Computed values

Compound  Space group  Case  Theory  Result
Lu2CCl2  R-3m  -  r²SCAN  conduction-band effective mass 0.49 m_e
Ti3TaZn2C2  #156  -  GAM  volume per atom 14 Å^3/atom
TiSe2  #186  (0001) in-plane biaxial strain of -0.8%  r²SCAN+rVV10  density of electronic states g(E) within roughly 0.2 eV on either side of the Fermi level 0.273 states/eV per atom
HfZrTi2Nb4Ge4  Amm2  +2% uniaxial strain along [100]  r²SCAN  cell parameter a 5.497 angstrom; b lattice parameter 5.393 angstrom; c 14.54 angstrom; crystal density 7.919 g/cm³; average nearest-neighbor distance 2.702 angstrom; shortest center-to-vertex distance in the Ge coordination polyhedron 2.688 angstrom